Task: estimate the r2SCAN+rVV10//rev-vdW-DF2 result for the elementary step C₂H₂* + * → CHC* + H* on Mo(321) (remark: not checked against measurements).
Answer: energy change of the surface reaction, each species adsorbed on its own -0.37 eV

Task: estimate the r2SCAN+rVV10 result for the reaction SiMe3(NMe2) → SiMe3* + NMe2* (SiMe3(NMe2) = (dimethylamino)trimethylsilane) on bare WC(0001), ending in W (supercell area of 0.88 nm²) (remark: not checked against measurements).
Answer: energy change from isolated reactants to adsorbed products, surface annealed -2.48 eV

Task: estimate the HSE06-D3(BJ)//r2SCAN+rVV10 result for the reaction O-H* + Sn(NMe2)4 → O-Sn(NMe2)3* + HNMe2 (first ligand exchange) on hydroxylated rutile SnO₂(110) with 4.7 terminal OH and 4.7 μ-OH per nm² (surface supercell of 1.29 nm²) (remark: not checked against measurements; charge probably enters the slab's conduction band, so it's sensitive to the k-mesh and method; sensitive to the slab's thickness).
Answer: E_rxn at the most stable site found (separated products vs. separated reactants) -1.26 eV

Task: estimate the rev-vdW-DF2 result for CH₂C(ads) → CH₂(ads) + C(ads) on Rh(111) (remark: not checked against measurements).
Answer: energy change of the surface reaction, each species adsorbed on its own 0.47 eV

Q: What does r2SCAN+rVV10//rev-vdW-DF2 give for CH₃NCCH* + O* → CH₂NCCH* + OH* on Ru(101̄1) (remark: not checked against measurements)?
A: The energy change of the surface reaction, each species adsorbed on its own is 0.54 eV.

Task: estimate the r2SCAN+rVV10//rev-vdW-DF2 result for the elementary step Al(N(CH₃)₂)3* + CoCl₂* → Al(N(CH₃)₂)3Cl* + CoCl* on CoAl(110) with mixed Al/Co termination (remark: this method puts whole depositions too far uphill; the energy of spin polarization is rev-vdW-DF2's; the program warned about an electronic state; the slab's lower magnetic state isn't used).
Answer: energy change of the surface reaction, each species adsorbed on its own -0.02 eV

Q: What does rev-vdW-DF2 on r2SCAN+rVV10 geometries give for the reaction B-O + H2O → B-OH + H-O of one molecule with one B-O bond in borophosphosilicate glass (BPSG) with 3 B and 2 P atoms per 14 Si atoms (Si₂₈B₆P₄O₇₅ cell) (at one 1.37 Å bond between the attacked B (bonded to 3 O) and the leaving O (bonded to 1 B and 1 Si, bond angle 123°), selected for its low transition state) (remark: the same calculation in r2SCAN+rVV10 missed its lab check on reaction energies; the glass is a bond-switching model; other bonds change too)?
A: The E(product) − E(empty glass) − E(free molecule) is -0.30 eV.

Q: What does RPBE//r2SCAN+rVV10 give for the reaction MoO2Cl* → MoO2* + Cl* (further dissociation; following MoO2Cl2 → MoO2Cl* + Cl*; the grafted Mo is bonded to three Ge of the surface) on Ge(100)-p(2×2) with tilted dimers and no adsorbates (surface supercell of 1.28 nm²) (remark: not checked against measurements)?
A: The net energy change on reaction, ΔE is 0.78 eV.

Task: estimate the r2SCAN+rVV10//rev-vdW-DF2 result for CH₃O* dissociation to HCHO* + H* on the NiSi(111) surface exposing both Ni and Si (remark: not checked against measurements).
Answer: energy change of the surface reaction, each species adsorbed on its own -0.22 eV

Task: estimate the rev-vdW-DF2//r2SCAN+rVV10 result for the reaction Ru(EtCp)2 → C14H17Ru* + H* (by C-H scission; Ru(EtCp)2 = bis(ethylcyclopentadienyl)ruthenium) at a full inhibitor layer of 3-hexyne (bound by hexyne → C6H9* + ½ H2; 3.4 per nm²) on clean (0001) surface of cobalt (supercell area of 1.47 nm²) (remark: not checked against measurements).
Answer: reaction energy with the products still adsorbed, referenced to the separated reactants 1.27 eV

Task: estimate the r2SCAN+rVV10//rev-vdW-DF2 result for the surface reaction cyclo[CH₂CH₂CH₂CHCH]* → cyclo[CH₂CH₂CHCHCH]* + H* over the Si-terminated (111) plane of CoSi₂ (remark: not checked against measurements).
Answer: energy change of the surface reaction, each species adsorbed on its own -0.06 eV

Task: estimate the ωB97M-V//r2SCAN+rVV10 result for the reaction Mo(CO)5* + H2 → Mo(CO)4(H2)* + CO on hydroxylated monoclinic ZrO2(-111), with 4.5 bridging OH per nm², carrying the product of Mo(CO)6 → Mo(CO)5* + CO (1.33 nm² cell) (remark: not checked against measurements).
Answer: reaction energy with the products still adsorbed, referenced to the separated reactants 0.67 eV, ΔE_rxn (separated reactants → separated products) 0.82 eV and product desorption energy 0.16 eV

Q: What does RPBE//rev-vdW-DF2 give for the surface reaction Ru(cyclo[CH₂CHCHCHCHCH])(ads) → Ru(ads) + cyclo[CH₂CHCHCHCHCH](ads) on RuAl(100) (Al termination) (remark: this method puts whole depositions too far uphill)?
A: The energy change of the surface reaction, each species adsorbed on its own is 0.79 eV.

Task: estimate the r2SCAN+rVV10 result for the reaction O-H* + Hf(MeCp)2Me2 → O-Hf(MeCp)2Me* + CH4 (Hf(MeCp)2Me2 = dimethylbis(methylcyclopentadienyl)hafnium) on amorphous SiO₂ film surface with an areal OH density of 4.1/nm² (supercell area of 1.45 nm²) (remark: not checked against measurements; one patch of a glass that a learned potential made; the slab has a lower form).
Answer: reaction energy with the products still adsorbed, referenced to the separated reactants -2.73 eV, ΔE_rxn (separated reactants → separated products) -2.56 eV and product desorption energy 0.17 eV

Q: What does rev-vdW-DF2//r2SCAN+rVV10 give for the etch step *Re + *Br → ReBr(g) (the Re is an adatom, and takes Br from the terrace) on Re(0001) with 1.0×10¹⁴ cm⁻² Br adsorbed on the terrace (cell area 1.05 nm²) (remark: not checked against measurements; the open-shell product is less sure)?
A: The ΔE_rxn (to separated products) is 7.18 eV, the desorption energy (E_des) of the gas-phase product is 6.83 eV and the energy to desorb the gaseous product from its lowest-energy adsorbed form found is 7.26 eV.

Task: estimate the r2SCAN+rVV10//rev-vdW-DF2 result for the reaction CH2NH* → CH2N* + H* on Al-terminated Al3Ta(110) (remark: not checked against measurements).
Answer: energy change of the surface reaction, each species adsorbed on its own 0.21 eV

Q: What does optB88-vdW//rev-vdW-DF2 give for conversion of surface-bound cyclo[CH(O)CH₂CH₂CHCHCH₂CH₂CH] to cyclo[CCH₂CH₂CHCH(O)CH₂CH₂CH] by O adatoms, with OH* as co-product, on Ir(211) (remark: not checked against measurements)?
A: The energy change of the surface reaction, each species adsorbed on its own is -0.32 eV.

Task: estimate the rev-vdW-DF2//r2SCAN+rVV10 result for the reaction H* + H* → H2(g) (recombinative desorption) at two bonded surface atoms (Si-H and Si-H) on Si(110):H (surface supercell of 1.25 nm²) (remark: not checked against measurements).
Answer: reaction energy with products at infinite separation 2.02 eV, E_rxn, adsorbed final state, no desorption 1.95 eV and E_des of the gaseous product 0.06 eV

Q: What does RPBE//rev-vdW-DF2 give for the reaction W((CH3)3CN)(N(CH3)2)2* → W(N(CH3)2)2* + (CH3)3CN* on W(110) (remark: this method puts whole depositions too far uphill)?
A: The energy change of the surface reaction, each species adsorbed on its own is -1.25 eV.

Task: estimate the r2SCAN+rVV10//rev-vdW-DF2 result for dissociation of adsorbed SiH₃Br into SiH₃* and Br* on Si-terminated Mo₃Si(110) (remark: not checked against measurements).
Answer: energy change of the surface reaction, each species adsorbed on its own -0.07 eV

Task: estimate the HSE06-D3(BJ)//r2SCAN+rVV10 result for the reaction SiH2(g) → SiH2* (addition to dangling bonds; the Si atom bridges the two sites) at the two atoms of one dimer (bare Ge and bare Ge) on otherwise H-covered Si(001)-2×1 (2.36 nm² cell) (remark: not checked against measurements; a structure isn't fully relaxed).
Answer: reaction energy relative to the separated reactants, product at the best site found -3.41 eV

Q: What does RPBE//rev-vdW-DF2 give for the reaction CH2CC* → CHCC* + H* on Si-terminated tetragonal MoSi2(112) (remark: not checked against measurements)?
A: The energy change of the surface reaction, each species adsorbed on its own is -0.42 eV.

Q: What does rev-vdW-DF2 give for the reaction Al(CH3CH(CH3)O)(N(CH3)2)2* → Al(CH3CH(CH3)O)(N(CH3)2)* + N(CH3)2* on Al-terminated Al3Ti(110) (remark: this method puts whole depositions too far uphill)?
A: The energy change of the surface reaction, each species adsorbed on its own is -0.04 eV.

Task: estimate the RPBE//rev-vdW-DF2 result for CH₃C(CH₂)NC* + O* → CH₃C(CH)NC* + OH* on Ni(111) (remark: not checked against measurements).
Answer: energy change of the surface reaction, each species adsorbed on its own -0.05 eV

Q: What does rev-vdW-DF2 on r2SCAN+rVV10 geometries give for the reaction Si-C + NH3 → Si-NH2 + H-C of one molecule with one Si-C bond in non-crystalline SiBCN with 8 atom % H (represented by Si₂₈B₂₄N₅₄C₈H₁₀) (one site picked for a low-lying TS, d(Si–C) = 1.93 Å, attacked Si bound to 3 N + 1 C, leaving C to 2 B + 2 Si, ∠Si–C–X = 95°, 112°, 129°) (remark: the same calculation in r2SCAN+rVV10 missed its lab check on reaction energies; the glass is a bond-switching model; this glass's gap and easiest reactions may be those of defects)?
A: The E(product) − E(empty glass) − E(free molecule) is -0.23 eV.

Q: What does rev-vdW-DF2 give for CH₃CO* dissociation to CH₂CO* + H* on Si-terminated IrSi(011) (cell axes ordered b < a < c) (remark: not checked against measurements)?
A: The energy change of the surface reaction, each species adsorbed on its own is 0.30 eV.

Task: estimate the RPBE//rev-vdW-DF2 result for Rh(CH₂CHCH₂)(CO)* → Rh(CO)* + CH₂CHCH₂* on Si-terminated RhSi(011) (MnP type, lattice parameters b < a < c) (remark: this method puts whole depositions too far uphill).
Answer: energy change of the surface reaction, each species adsorbed on its own 0.20 eV

Q: What does r2SCAN+rVV10//rev-vdW-DF2 give for SiHI₂* decomposition to SiHI* + I* on the Si termination of C49-TiSi₂(021) in the a < c < b cell setting (remark: not checked against measurements; the surface itself rearranges)?
A: The energy change of the surface reaction, each species adsorbed on its own is -0.71 eV.

Q: What does ωB97M-V//r2SCAN+rVV10 give for the reaction O-[C3H9Si]* + Hf(MeCp)2Me(OMe) → O-Hf(MeCp)2(OMe)* + [C3H9Si]Me (Hf(MeCp)2Me(OMe) = methoxo(methyl)bis(methylcyclopentadienyl)hafnium) at a full inhibitor layer of (dimethylamino)trimethylsilane (bound by SiMe3(NMe2) + H* → SiC3H9* + C2H7N; 2.5 per nm²) on amorphous HfO2 with 6.7 OH per nm² (1.19 nm² cell) (remark: not checked against measurements; one patch of a glass that a learned potential made)?
A: The reaction energy with the products still adsorbed, referenced to the separated reactants is -0.67 eV and the ΔE_rxn (separated reactants → separated products) is -0.47 eV.

Task: estimate the rev-vdW-DF2 result for the dissociation of adsorbed Al(CH₃CH(CH₂)CH₃)F₂ into adsorbed AlF₂ and adsorbed CH₃CH(CH₂)CH₃ on Al/Rh-terminated RhAl(110) (remark: this method puts whole depositions too far uphill).
Answer: energy change of the surface reaction, each species adsorbed on its own 0.07 eV

Task: estimate the optB88-vdW//r2SCAN+rVV10 result for the reaction N-H* + AlHMe2 → N-AlHMe* + CH4 (AlHMe2 = hydridodimethylaluminium) on amorphous Si₃N₄ with 4.3×10¹⁴ cm⁻² NH₂ and 4.3×10¹⁴ cm⁻² NH (supercell area of 1.16 nm²) (remark: not checked against measurements; its edge-sharing tetrahedra may be unusually reactive; one patch of a glass that a learned potential made; the slab has a lower form).
Answer: reaction energy with the products still adsorbed, referenced to the separated reactants -2.15 eV, ΔE_rxn (separated reactants → separated products) -1.92 eV and product desorption energy 0.23 eV

Task: estimate the optB88-vdW//rev-vdW-DF2 result for the Langmuir–Hinshelwood reaction SiH₄* + F* → SiH₃* + HF* on the Si termination of PtSi(011) (axis convention b < a < c) (remark: not checked against measurements).
Answer: energy change of the surface reaction, each species adsorbed on its own 0.98 eV